Lu2Pt2O7 (Fd-3m), temperature: 300 / Boltzmann equation in r²SCAN / directionally averaged lattice contribution to the thermal conductivity at 300 K (DFT, r2SCAN) 15.0 W/mK / lowest principal lattice thermal conductivity at 300 K from the phonon Boltzmann equation with r2SCAN force constants 14.99 W/mK / max-to-min anisotropy ratio of the phonon thermal conductivity at 300 K from r²SCAN BTE calculations 1.00 / mean relative phonon linewidth at 300 K (BTE, r2SCAN) 1.40 % / ratio of coherence conductivity κc to total lattice thermal conductivity κL at 300 K (BTE with the r2SCAN functional) 3.00 %
Pd2BeS3 (I-4m2, #119), temperature: 300 / Boltzmann equation in r²SCAN / directionally averaged lattice contribution to the thermal conductivity at 300 K (DFT, r2SCAN) 40.0 W/mK / lowest principal lattice thermal conductivity at 300 K from the phonon Boltzmann equation with r2SCAN force constants 20.26 W/mK / max-to-min anisotropy ratio of the phonon thermal conductivity at 300 K from r²SCAN BTE calculations 2.46 / mean relative phonon linewidth at 300 K (BTE, r2SCAN) 0.34 % / ratio of coherence conductivity κc to total lattice thermal conductivity κL at 300 K (BTE with the r2SCAN functional) 0.15 %
Be15ZnO16 (P3m1, #156), temperature: 300 / Boltzmann equation in r²SCAN / directionally averaged lattice contribution to the thermal conductivity at 300 K (DFT, r2SCAN) 59.0 W/mK / lowest principal lattice thermal conductivity at 300 K from the phonon Boltzmann equation with r2SCAN force constants 47.15 W/mK / max-to-min anisotropy ratio of the phonon thermal conductivity at 300 K from r²SCAN BTE calculations 1.38 / mean relative phonon linewidth at 300 K (BTE, r2SCAN) 0.28 %
BeMgSi2As4 (I-4, #82), temperature: 300 / Boltzmann equation in r²SCAN / directionally averaged lattice contribution to the thermal conductivity at 300 K (DFT, r2SCAN) 30.6 W/mK / lowest principal lattice thermal conductivity at 300 K from the phonon Boltzmann equation with r2SCAN force constants 29.47 W/mK / max-to-min anisotropy ratio of the phonon thermal conductivity at 300 K from r²SCAN BTE calculations 1.06 / mean relative phonon linewidth at 300 K (BTE, r2SCAN) 0.41 % / ratio of coherence conductivity κc to total lattice thermal conductivity κL at 300 K (BTE with the r2SCAN functional) 0.24 %
Cu2GaAlSe4 (I-42m), temperature: 300 / Boltzmann equation in r²SCAN / directionally averaged lattice contribution to the thermal conductivity at 300 K (DFT, r2SCAN) 7.2 W/mK / lowest principal lattice thermal conductivity at 300 K from the phonon Boltzmann equation with r2SCAN force constants 6.23 W/mK / max-to-min anisotropy ratio of the phonon thermal conductivity at 300 K from r²SCAN BTE calculations 1.23 / mean relative phonon linewidth at 300 K (BTE, r2SCAN) 1.71 % / ratio of coherence conductivity κc to total lattice thermal conductivity κL at 300 K (BTE with the r2SCAN functional) 1.63 %
BiYCs3Sb (Pbcm, #57), temperature: 300 / Boltzmann equation in r²SCAN / directionally averaged lattice contribution to the thermal conductivity at 300 K (DFT, r2SCAN) 0.37 W/mK / lowest principal lattice thermal conductivity at 300 K from the phonon Boltzmann equation with r2SCAN force constants 0.29 W/mK / max-to-min anisotropy ratio of the phonon thermal conductivity at 300 K from r²SCAN BTE calculations 1.81 / mean relative phonon linewidth at 300 K (BTE, r2SCAN) 4.01 % / ratio of coherence conductivity κc to total lattice thermal conductivity κL at 300 K (BTE with the r2SCAN functional) 20.66 %
SnRa2 (Fm-3m, #225), temperature: 300 / Boltzmann equation in r²SCAN / directionally averaged lattice contribution to the thermal conductivity at 300 K (DFT, r2SCAN) 1.93 W/mK / lowest principal lattice thermal conductivity at 300 K from the phonon Boltzmann equation with r2SCAN force constants 1.93 W/mK / max-to-min anisotropy ratio of the phonon thermal conductivity at 300 K from r²SCAN BTE calculations 1.00 / mean relative phonon linewidth at 300 K (BTE, r2SCAN) 3.19 % / ratio of coherence conductivity κc to total lattice thermal conductivity κL at 300 K (BTE with the r2SCAN functional) 2.72 %
Y3ScSi4O14 (P2), temperature: 300 / Boltzmann equation in r²SCAN / directionally averaged lattice contribution to the thermal conductivity at 300 K (DFT, r2SCAN) 6.4 W/mK / lowest principal lattice thermal conductivity at 300 K from the phonon Boltzmann equation with r2SCAN force constants 4.72 W/mK / max-to-min anisotropy ratio of the phonon thermal conductivity at 300 K from r²SCAN BTE calculations 1.63 / mean relative phonon linewidth at 300 K (BTE, r2SCAN) 1.62 % / ratio of coherence conductivity κc to total lattice thermal conductivity κL at 300 K (BTE with the r2SCAN functional) 6.79 %
Be2LiBO4 (I-4, #82), temperature: 300 / Boltzmann equation in r²SCAN / directionally averaged lattice contribution to the thermal conductivity at 300 K (DFT, r2SCAN) 93.7 W/mK / lowest principal lattice thermal conductivity at 300 K from the phonon Boltzmann equation with r2SCAN force constants 87.69 W/mK / max-to-min anisotropy ratio of the phonon thermal conductivity at 300 K from r²SCAN BTE calculations 1.10 / mean relative phonon linewidth at 300 K (BTE, r2SCAN) 0.30 % / ratio of coherence conductivity κc to total lattice thermal conductivity κL at 300 K (BTE with the r2SCAN functional) 0.24 %
BeZn3S4 (I-42m, #121), temperature: 300 / Boltzmann equation in r²SCAN / directionally averaged lattice contribution to the thermal conductivity at 300 K (DFT, r2SCAN) 18.9 W/mK / lowest principal lattice thermal conductivity at 300 K from the phonon Boltzmann equation with r2SCAN force constants 18.53 W/mK / max-to-min anisotropy ratio of the phonon thermal conductivity at 300 K from r²SCAN BTE calculations 1.07 / mean relative phonon linewidth at 300 K (BTE, r2SCAN) 0.75 % / ratio of coherence conductivity κc to total lattice thermal conductivity κL at 300 K (BTE with the r2SCAN functional) 0.55 %
BeAl2S4 (Fd-3m), temperature: 300 / Boltzmann equation in r²SCAN / directionally averaged lattice contribution to the thermal conductivity at 300 K (DFT, r2SCAN) 14.3 W/mK / lowest principal lattice thermal conductivity at 300 K from the phonon Boltzmann equation with r2SCAN force constants 14.25 W/mK / max-to-min anisotropy ratio of the phonon thermal conductivity at 300 K from r²SCAN BTE calculations 1.00 / mean relative phonon linewidth at 300 K (BTE, r2SCAN) 0.91 % / ratio of coherence conductivity κc to total lattice thermal conductivity κL at 300 K (BTE with the r2SCAN functional) 3.79 %
wurtzite boron arsenide (P6_3mc, #186), temperature: 300 / Boltzmann equation in r²SCAN / directionally averaged lattice contribution to the thermal conductivity at 300 K (DFT, r2SCAN) 1074.8 W/mK / lowest principal lattice thermal conductivity at 300 K from the phonon Boltzmann equation with r2SCAN force constants 885.63 W/mK / max-to-min anisotropy ratio of the phonon thermal conductivity at 300 K from r²SCAN BTE calculations 1.32 / mean relative phonon linewidth at 300 K (BTE, r2SCAN) 0.03 % / ratio of coherence conductivity κc to total lattice thermal conductivity κL at 300 K (BTE with the r2SCAN functional) 0.00 % [lab value: BAs (zincblende, F-43m): thermal conductivity = 1180 W/(m K) (single crystal, 298 K, isotopically pure 11B, highest of many spots, time-domain thermoreflectance)]